Calculated properties

At the optB88-vdW//r2SCAN+rVV10 level, (ethylcyclopentadienyl)(pyrrolyl)ruthenium adsorbed on TiN(111), with a full layer of O in the places of the next N, and H on one O in three (0.93 nm² cell) (remark: not checked against measurements) shows an energy change on adsorption of the intact molecule (negative if bound) of -1.47 eV. According to optB88-vdW//r2SCAN+rVV10, MoO2Cl2 adsorbed on a full inhibitor layer of acetylacetone (enol) (bound by Hacac + OH* → C5H7O2* + H2O; 3.3 per nm²), less one molecule per cell, on amorphous HfO2 with 6.7 OH per nm² (1.19 nm² cell) (remark: not checked against measurements; includes a rearrangement of the surface; one patch of a glass that a learned potential made) has an energy change on adsorption of the intact molecule (negative if bound) of -1.26 eV.